Compound & Symmetry & Method & Crystallographic density D$_{x}$ [g/cc] & Energy relative to competing phases [meV/atom] & Cohesive energy [eV/atom] & N(E$_{F}$) [per eV per atom] \\
\hline
NiAu$_{3}$O$_{6}$ & Cmmm & r2SCAN & 9.56 & 251 & 3.33 & 0.29 \\
Y$_{2}$Ni$_{2}$In & P4/mbm & r2SCAN & 6.82 & 35 & 4.49 & 0.64 \\